DFT results

| formula | symmetry | theory | mean electron effective mass [electron masses] |
|---|---|---|---|
| AuMn2NaAs2 | I4mm, #107 | r2SCAN+rVV10 | 0.73 |